Computed values

crystal & symmetry & case & functional & result \\
\hline
InNiSb & F$\bar{4}$3m & - & GGA-PBEsol & C44 32.60 GPa; Poisson's ratio (Hill) 0.328; longitudinal acoustic velocity (polycrystalline average) 4.199 km s⁻¹; transverse acoustic velocity v$_T$ in polycrystalline form 2.126 km s⁻¹; θ$_D$^el 262.6 K \\
Y3Ni2Si2 & Immm & (010) surface, 8.1 Å film & HSE & work function Φ 3.22 eV \\